DFT results

TiAlO3 (R-3, #148); GGA-PBEsol; magnetization M: 0.20 μ_B/atom
zinc selenogallate (ZnGa2Se4) (P-42m, #111); r²SCAN+D3(BJ); E_form: -0.75 eV/atom
WMo2Al (Ama2, #40); r2SCAN meta-GGA; D(E) averaged from about 0.2 eV below to about 0.2 eV above EF: 0.435 states/eV per atom
stannite Ag2CdGeSe4; PET-OMAD-S (machine-learned potential); lowest optical-branch frequency at the BZ center (negative for an imaginary mode): 27.84 1/cm; lattice thermal conductivity at room temperature, averaged over x, y and z: 0.690 W/m·K; κph(300 K) perpendicular to the c axis: 0.724 W/m·K; phonon thermal conductivity along the c-axis at room temperature: 0.622 W/m·K; κl,avg (300 K, no isotope scattering): 0.694 W/m·K